{"compound": "orthorhombic Na2PtO2(011) covered by monoclinic ScTaO4(010)", "method": "r2SCAN+rVV10 with HSE06 band edges", "VBO (film − the substrate) [eV]": -2.19, "CBO (film − the substrate) [eV]": 0.42}
{"compound": "tetragonal Ca4Sb2O(001) covered by tetragonal SmSF(001)", "method": "r2SCAN+rVV10 with HSE06 band edges", "remark": "4f levels left out", "VBO (film − the substrate) [eV]": -2.34, "CBO (film − the substrate) [eV]": -1.67}
{"compound": "tetragonal ZnSnAs2(101) covered by tetragonal AgGaSe2(101)", "method": "r2SCAN+rVV10 with HSE06 band edges", "remark": "this method missed its lab check", "VBO (film − the substrate) [eV]": -1.07, "CBO (film − the substrate) [eV]": -0.33}
{"compound": "P-3m1 SrMg2As2(10-11) on P42/mnm FeF2(101)", "method": "r2SCAN+rVV10 with HSE06 band edges", "VBO (film − the substrate) [eV]": 0.78, "CBO (film − the substrate) [eV]": -1.07}
{"compound": "tetragonal Cu2ZnGeS4(110) covered by monoclinic AlNbO4(110)", "method": "r2SCAN+rVV10 with HSE06 band edges", "VBO (film − the substrate) [eV]": -2.31, "CBO (film − the substrate) [eV]": 1.15}
{"compound": "hexagonal BN(0001) covered by rhombohedral CaCN2(01-12)", "method": "r2SCAN+rVV10 with HSE06 band edges", "VBO (film − the substrate) [eV]": 1.49, "CBO (film − the substrate) [eV]": 0.83}
{"compound": "tetragonal Rb2CaH4(001) covered by cubic PbTe(100)", "method": "r2SCAN+rVV10 with HSE06 band edges", "VBO (film − the substrate) [eV]": 1.84}
{"compound": "I222 Ag2BaSnSe4(001) on P41212 TeO2(100)", "method": "r2SCAN+rVV10 with HSE06 band edges", "VBO (film − the substrate) [eV]": 2.67, "CBO (film − the substrate) [eV]": -0.58}